Simulation summary

Task: estimate the r2SCAN+rVV10 result for a 3-atom Rh cluster on bare β-Si3N4(0001) (lowest form found, unreacted with the surface) (remark: this method missed its lab check; the surface is metastable, as it has a lower form).
Answer: binding energy per atom relative to isolated adatoms (positive = bound) 0.26 eV, detachment energy of one atom to an isolated adatom 0.53 eV, E/atom above the bulk metal 0.48 eV and Eb/n relative to isolated gas-phase atoms (positive = bound) 5.31 eV

Task: estimate the PBEsol result for a 6-atom Co cluster on monolayer MoSe2 (lowest form found, unreacted with the surface) (remark: the same calculation in r2SCAN+rVV10 missed its lab check; a cluster changed between flat and heaped in this method; the flat form isn't level).
Answer: binding energy per atom relative to isolated adatoms (positive = bound) 0.80 eV, E/atom above the bulk metal 2.08 eV and Eb/n relative to isolated gas-phase atoms (positive = bound) 3.74 eV

Task: estimate the RPBE result for a supported Ru_3 cluster on W(110) with a half-monolayer (2×1) adlayer of O in 3-fold hollows (putative ground state, reactive adsorption included) (remark: the same calculation in r2SCAN+rVV10 missed its lab check; it reacts with the surface, and a lower structure may well be missing).
Answer: binding energy per atom relative to isolated adatoms (positive = bound) 0.68 eV, E/atom above the bulk metal 0.87 eV and Eb/n relative to isolated gas-phase atoms (positive = bound) 5.11 eV

Task: estimate the r2SCAN+rVV10 result for supported Ti_3 cluster on bare β-phase Mo₂N(001) (lowest-energy geometry found, no chemical reaction with the support) (remark: this method missed its lab check; the slab's magnetism may be an artefact).
Answer: binding energy per atom relative to isolated adatoms (positive = bound) 0.53 eV, E/atom above the bulk metal 0.26 eV and Eb/n relative to isolated gas-phase atoms (positive = bound) 4.62 eV

Task: estimate the r2SCAN+rVV10 result for the Cu_n cluster (n = 4) on Si₀.₅Ge₀.₅(100)-(2×1) precovered with one H per dimerized surface atom (lowest-energy geometry found, no chemical reaction with the support) (remark: this method missed its lab check; an atom lies within the surface; includes the cost of raising sunken adatoms to the surface; rests on an intact structure that is metastable against reacting with the surface; the flat form isn't level).
Answer: binding energy per atom relative to isolated adatoms (positive = bound) 0.59 eV and detachment energy of one atom to an isolated adatom 0.89 eV

Task: estimate the r2SCAN+rVV10 result for a 6-atom Ir cluster on α-cristobalite SiO₂(101) at 4.9 Cl nm⁻² (lowest-energy geometry found, no chemical reaction with the support) (remark: this method missed its lab check; rests on an intact structure that is metastable against reacting with the surface).
Answer: binding energy per atom relative to isolated adatoms (positive = bound) 2.58 eV, E/atom above the bulk metal 3.39 eV, Eb/n relative to isolated gas-phase atoms (positive = bound) 4.18 eV, splitting energy into 4-atom + 2-atom adsorbed clusters 4.74 eV and splitting energy into 3-atom + 3-atom adsorbed clusters 5.33 eV

Task: estimate the r2SCAN+rVV10 result for Pt cluster with 3 atoms on Ta(110) (lowest-energy geometry found, no chemical reaction with the support) (remark: this method missed its lab check).
Answer: binding energy per atom relative to isolated adatoms (positive = bound) -0.05 eV, detachment energy of one atom to an isolated adatom -0.03 eV, E/atom above the bulk metal -1.41 eV and Eb/n relative to isolated gas-phase atoms (positive = bound) 7.52 eV

Q: What does r2SCAN+rVV10 give for Ir_4 cluster on the clean RuO₂(110) surface (lowest-energy geometry found, no chemical reaction with the support) (remark: this method missed its lab check; rests on an intact structure that is metastable against reacting with the surface; the slab's magnetism may be an artefact)?
A: The binding energy per atom relative to isolated adatoms (positive = bound) is 1.66 eV, the detachment energy of one atom to an isolated adatom is 3.11 eV and the splitting energy into 2-atom + 2-atom adsorbed clusters is 3.65 eV.

Task: estimate the PBEsol result for Ti_3/α-Al₂O₃(0001) (clean surface) (lowest-energy geometry found, no chemical reaction with the support) (remark: the same calculation in r2SCAN+rVV10 missed its lab check).
Answer: binding energy per atom relative to isolated adatoms (positive = bound) 0.84 eV, detachment energy of one atom to an isolated adatom 1.21 eV, E/atom above the bulk metal 1.37 eV and Eb/n relative to isolated gas-phase atoms (positive = bound) 4.46 eV

Q: What does r2SCAN+rVV10 give for Bi_3/c-TaN(100) (clean surface, distorted cubic substrate) (lowest-energy geometry found, no chemical reaction with the support) (remark: this method missed its lab check; the slab's magnetism may be an artefact; a cluster changed between flat and heaped in this method; a soft, vacancy-free slab, unlike the real crystal)?
A: The binding energy per atom relative to isolated adatoms (positive = bound) is 0.36 eV, the detachment energy of one atom to an isolated adatom is 0.51 eV and the Eb/n relative to isolated gas-phase atoms (positive = bound) is 3.06 eV.

Q: What does PBEsol give for Rh cluster with 3 atoms on Al(111) (putative ground state, reactive adsorption included) (remark: the same calculation in r2SCAN+rVV10 missed its lab check; may include a change of the surface itself; it reacts with the surface, and a lower structure may well be missing)?
A: The binding energy per atom relative to isolated adatoms (positive = bound) is 0.97 eV, the E/atom above the bulk metal is -0.73 eV and the Eb/n relative to isolated gas-phase atoms (positive = bound) is 7.41 eV.

Q: What does r2SCAN+rVV10 give for Ag cluster with 3 atoms on Co(0001) (lowest-energy geometry found, no chemical reaction with the support) (remark: this method missed its lab check)?
A: The binding energy per atom relative to isolated adatoms (positive = bound) is 0.13 eV, the detachment energy of one atom to an isolated adatom is 0.26 eV, the E/atom above the bulk metal is 0.21 eV and the Eb/n relative to isolated gas-phase atoms (positive = bound) is 2.96 eV.

Q: What does PBEsol give for Mn_5 on clean monoclinic HfO₂(-111) (lowest-energy geometry found, no chemical reaction with the support) (remark: the same calculation in r2SCAN+rVV10 missed its lab check; rests on an intact structure that is metastable against reacting with the surface)?
A: The binding energy per atom relative to isolated adatoms (positive = bound) is 1.11 eV.

Task: estimate the r2SCAN+rVV10 result for Ir_3 on bare wz-ZnO(10-10) (lowest-energy geometry found, no chemical reaction with the support) (remark: this method missed its lab check; a much lower form may have been missed; rests on an intact structure that is metastable against reacting with the surface; the flat form isn't level).
Answer: binding energy per atom relative to isolated adatoms (positive = bound) 1.85 eV, detachment energy of one atom to an isolated adatom 2.92 eV, E/atom above the bulk metal 2.97 eV and Eb/n relative to isolated gas-phase atoms (positive = bound) 4.61 eV

Task: estimate the RPBE result for a 2-atom Cu cluster on TiN(111), with a full layer of O in the places of the next N, and H on one O in three (lowest form found, unreacted with the surface) (remark: the same calculation in r2SCAN+rVV10 missed its lab check; the intact adatom is only metastable; an idealized termination).
Answer: binding energy per atom relative to isolated adatoms (positive = bound) 0.99 eV and detachment energy of one atom to an isolated adatom 1.98 eV

Task: estimate the r2SCAN+rVV10 result for a cluster of 5 Rh atoms on the clean rutile TiO₂(110) surface (lowest-energy geometry found, no chemical reaction with the support) (remark: this method missed its lab check; the program warned about an electronic state; depends on the slab's thickness).
Answer: binding energy per atom relative to isolated adatoms (positive = bound) 1.18 eV, detachment energy of one atom to an isolated adatom 1.80 eV, E/atom above the bulk metal 1.96 eV, Eb/n relative to isolated gas-phase atoms (positive = bound) 3.83 eV and splitting energy into 3-atom + 2-atom adsorbed clusters 2.19 eV

Task: estimate the PBEsol result for a 2-atom Ni cluster on monolayer WSe2 (lowest form found, unreacted with the surface) (remark: the same calculation in r2SCAN+rVV10 missed its lab check; an atom lies within the surface; the flat form isn't level).
Answer: binding energy per atom relative to isolated adatoms (positive = bound) -0.03 eV, detachment energy of one atom to an isolated adatom -0.07 eV, E/atom above the bulk metal 2.10 eV and Eb/n relative to isolated gas-phase atoms (positive = bound) 3.35 eV

Task: estimate the PBEsol result for a 4-atom Ru cluster on bare AlN(10-10) (lowest form found, unreacted with the surface) (remark: the same calculation in r2SCAN+rVV10 missed its lab check; a larger cell may hold a lower, longer shape).
Answer: binding energy per atom relative to isolated adatoms (positive = bound) 1.32 eV, detachment energy of one atom to an isolated adatom 2.61 eV, E/atom above the bulk metal 2.45 eV, Eb/n relative to isolated gas-phase atoms (positive = bound) 5.32 eV and splitting energy into 2-atom + 2-atom adsorbed clusters 1.71 eV

Task: estimate the r2SCAN+rVV10 result for Ti_3 on Ru(0001)-(2×2)-O (0.25 ML, hcp sites) (putative ground state, reactive adsorption included) (remark: this method missed its lab check; it reacts with the surface, and a lower structure may well be missing; the slab's magnetism may be an artefact).
Answer: binding energy per atom relative to isolated adatoms (positive = bound) 1.31 eV, E/atom above the bulk metal -2.73 eV and Eb/n relative to isolated gas-phase atoms (positive = bound) 7.61 eV

Task: estimate the PBEsol result for Ni_4/1T-HfS₂ (monolayer) (lowest-energy geometry found, no chemical reaction with the support) (remark: the same calculation in r2SCAN+rVV10 missed its lab check).
Answer: binding energy per atom relative to isolated adatoms (positive = bound) -0.40 eV, detachment energy of one atom to an isolated adatom -0.50 eV, E/atom above the bulk metal 0.61 eV, Eb/n relative to isolated gas-phase atoms (positive = bound) 4.85 eV and splitting energy into 2-atom + 2-atom adsorbed clusters 0.23 eV

Task: estimate the r2SCAN+rVV10 result for the W_n cluster (n = 3) on Si(100)-(2×1) precovered with one NH₂ + H pair per dimer, all NH₂ on a single side of the dimer row (putative ground state, reactive adsorption included) (remark: this method missed its lab check; an atom lies within the surface; includes the cost of raising sunken adatoms to the surface; it reacts with the surface, and a lower structure may well be missing).
Answer: binding energy per atom relative to isolated adatoms (positive = bound) 1.30 eV

Task: estimate the PBEsol result for a 3-atom Cu cluster on Ag(111) (lowest form found, unreacted with the surface) (remark: the same calculation in r2SCAN+rVV10 missed its lab check).
Answer: binding energy per atom relative to isolated adatoms (positive = bound) 0.28 eV, detachment energy of one atom to an isolated adatom 0.57 eV, E/atom above the bulk metal 1.04 eV and Eb/n relative to isolated gas-phase atoms (positive = bound) 3.04 eV

Q: What does PBEsol give for a cluster of 3 Mn atoms on adsorbate-free Ge(100) in the p(2×2) buckled-dimer reconstruction (putative ground state, reactive adsorption included) (remark: the same calculation in r2SCAN+rVV10 missed its lab check; an atom lies within the surface; may include a change of the surface itself; it reacts with the surface, and a lower structure may well be missing)?
A: The binding energy per atom relative to isolated adatoms (positive = bound) is 0.43 eV.

Q: What does HSE06+D3(BJ)//r2SCAN+rVV10 give for Al_6 cluster on the clean InP(110) surface (lowest-energy geometry found, no chemical reaction with the support) (remark: the same calculation in r2SCAN+rVV10 missed its lab check; may include a change of the surface itself; rests on an intact structure that is metastable against reacting with the surface; the flat form isn't level)?
A: The binding energy per atom relative to isolated adatoms (positive = bound) is 0.63 eV, the Eb/n relative to isolated gas-phase atoms (positive = bound) is 3.16 eV and the splitting energy into 4-atom + 2-atom adsorbed clusters is 1.31 eV.

Task: estimate the PBEsol result for a 4-atom Au cluster on Cu(100) (lowest form found, unreacted with the surface) (remark: the same calculation in r2SCAN+rVV10 missed its lab check; a larger cell may hold a lower, longer shape).
Answer: binding energy per atom relative to isolated adatoms (positive = bound) 0.13 eV, detachment energy of one atom to an isolated adatom 0.08 eV, E/atom above the bulk metal -0.05 eV, Eb/n relative to isolated gas-phase atoms (positive = bound) 3.78 eV and splitting energy into 2-atom + 2-atom adsorbed clusters 0.17 eV

Q: What does PBEsol give for a 2-atom W cluster on bare TiC(100) (lowest form found, unreacted with the surface) (remark: the same calculation in r2SCAN+rVV10 missed its lab check)?
A: The binding energy per atom relative to isolated adatoms (positive = bound) is 0.22 eV, the detachment energy of one atom to an isolated adatom is 0.44 eV, the E/atom above the bulk metal is 3.02 eV and the Eb/n relative to isolated gas-phase atoms (positive = bound) is 6.13 eV.

Task: estimate the rev-vdW-DF2 result for a 5-atom Nb cluster on monolayer h-BN (lowest form found, unreacted with the surface) (remark: the same calculation in r2SCAN+rVV10 missed its lab check).
Answer: binding energy per atom relative to isolated adatoms (positive = bound) 3.51 eV, detachment energy of one atom to an isolated adatom 4.61 eV, E/atom above the bulk metal 2.78 eV and splitting energy into 3-atom + 2-atom adsorbed clusters 3.70 eV

Task: estimate the RPBE result for Ru_5 cluster on the clean ZrN(100) surface (lowest-energy geometry found, no chemical reaction with the support) (remark: the same calculation in r2SCAN+rVV10 missed its lab check; the program warned about an electronic state).
Answer: binding energy per atom relative to isolated adatoms (positive = bound) 0.65 eV, detachment energy of one atom to an isolated adatom 1.54 eV, E/atom above the bulk metal 1.34 eV, Eb/n relative to isolated gas-phase atoms (positive = bound) 4.63 eV and splitting energy into 3-atom + 2-atom adsorbed clusters 1.51 eV

Task: estimate the rev-vdW-DF2 result for Rh_5 cluster on monolayer WS₂ (lowest-energy geometry found, no chemical reaction with the support) (remark: the same calculation in r2SCAN+rVV10 missed its lab check).
Answer: binding energy per atom relative to isolated adatoms (positive = bound) 0.94 eV, detachment energy of one atom to an isolated adatom 1.52 eV, E/atom above the bulk metal 2.18 eV, Eb/n relative to isolated gas-phase atoms (positive = bound) 3.93 eV and splitting energy into 3-atom + 2-atom adsorbed clusters 2.25 eV

Task: estimate the r2SCAN+rVV10 result for a supported Ag_3 cluster on SiC(0001) (4H polytype, one terminal H on every top Si site) (lowest-energy geometry found, no chemical reaction with the support) (remark: this method missed its lab check).
Answer: binding energy per atom relative to isolated adatoms (positive = bound) 0.90 eV, detachment energy of one atom to an isolated adatom 1.03 eV, E/atom above the bulk metal 1.90 eV and Eb/n relative to isolated gas-phase atoms (positive = bound) 1.27 eV

Q: What does r2SCAN+rVV10 give for Cu_6 cluster on monolayer MoTe₂ (lowest-energy geometry found, no chemical reaction with the support) (remark: this method missed its lab check)?
A: The binding energy per atom relative to isolated adatoms (positive = bound) is 0.90 eV, the E/atom above the bulk metal is 1.49 eV, the Eb/n relative to isolated gas-phase atoms (positive = bound) is 2.65 eV, the splitting energy into 4-atom + 2-atom adsorbed clusters is 2.39 eV and the splitting energy into 3-atom + 3-atom adsorbed clusters is 2.49 eV.

Q: What does rev-vdW-DF2 give for In_4 cluster adsorbed on a freestanding MoS₂ monolayer with a top-side S vacancy concentration of 1/16 (lowest-energy geometry found, no chemical reaction with the support) (remark: the same calculation in r2SCAN+rVV10 missed its lab check; each separated part has a vacancy of its own; the flat form isn't level)?
A: The binding energy per atom relative to isolated adatoms (positive = bound) is -0.24 eV, the detachment energy of one atom to an isolated adatom is -0.25 eV and the splitting energy into 2-atom + 2-atom adsorbed clusters is -0.17 eV.